Simulation summary

When CuMoSe3Te [Pm] is calculated with rev-vdW-DF2, the average volume per atom is 21.8 Å3/atom.